When LuCoSi [Pnma, orthorhombic] is calculated with r2SCAN, the average volume per atom is 15.7 Å^3/atom.

We ran r2SCAN on Ca2Mg6Zn [C2/m] and found that its average volume per atom is 25.5 Å^3/atom.

We ran r2SCAN on Hf₂VPd₄As₄ [Pm, monoclinic] and found that its average volume per atom is 17.3 Å^3/atom.

We ran r2SCAN on Rh2PdIn3 [P-3m1] and found that its average volume per atom is 16.8 Å^3/atom.

We ran r2SCAN+rVV10 on Y8Si3Te3Se [R-3m] and found that its average volume per atom is 27.9 Å^3/atom.

We ran r2SCAN+rVV10 on Rb3KAg2Sb2 [Pm] and found that its average volume per atom is 36.0 Å^3/atom.

When NaTlTiO3 [C2/c] is calculated with r2SCAN, the average volume per atom is 14.8 Å^3/atom.

When CaScIO₆ [P3̄1c, trigonal] is calculated with r2SCAN, the average volume per atom is 13.3 Å^3/atom.

When C₂₀H₃₀Cl₂O₂P₂Pt [P1̄, triclinic] is calculated with r2SCAN+rVV10, the average volume per atom is 9.5 Å^3/atom.

We ran r2SCAN on CrPd₁₂Ag₃ [P4/mmm, tetragonal] and found that its average volume per atom is 15.2 Å^3/atom.

We ran r2SCAN on Mn2Fe2Ru [C2/m] and found that its average volume per atom is 12.9 Å^3/atom.

We ran r2SCAN on Sr₃Cu₂O₇ [I4/mmm, tetragonal] and found that its average volume per atom is 12.2 Å^3/atom.

When Rh₂InSn [I4/mmm, tetragonal] is calculated with r2SCAN, the average volume per atom is 16.7 Å^3/atom.

We ran r2SCAN on Pa2NHTe2 [Ibam] and found that its average volume per atom is 20.7 Å^3/atom.

When Rb2MgPu3O12 [P-1] is calculated with r2SCAN+U, the average volume per atom is 17.1 Å^3/atom.

We ran r2SCAN on Pd6Cu2Zn [C2/m] and found that its average volume per atom is 14.0 Å^3/atom.